Calculated properties

the reaction Rh(EtCp)(chd)* → Rh(chd)* + (EtCp)* on Rh(211) precovered with 11.2 H per nm² (1.78 nm² cell, chd: 1,3-cyclohexadiene) was studied in harmonic transition-state theory on RPBE//rev-vdW-DF2 (remark: the saddle has no imaginary mode on a rigid slab; an earlier saddle may be higher; may be too fast, as any rise to the separated fragments isn't counted; the reactant is unbound in this method, so this means little), where its log10 of the forward rate constant in s⁻¹ at 200 °C equals 10.9, its log10 of the forward rate constant in s⁻¹ at 300 °C equals 11.3 and its log10 of the forward rate constant in s⁻¹ at 400 °C equals 11.6.
Within harmonic transition-state theory on optB88-vdW//rev-vdW-DF2, the elementary step NH3* → NH2* + H* on Ir(211) precovered with 1.6 cyclopentadienyl groups per nm² (simulation cell of 1.82 nm² in the surface plane) (remark: the same calculation in rev-vdW-DF2 missed its lab check on clean surfaces' barriers) is found to have a log10 of the forward rate constant in s⁻¹ at 200 °C of 4.4, a log10 of the forward rate constant in s⁻¹ at 300 °C of 5.9, a log10 of the forward rate constant in s⁻¹ at 400 °C of 6.9 and a log10 of the reverse reaction rate per site in s⁻¹ at unit coverages and 300 °C of 0.0.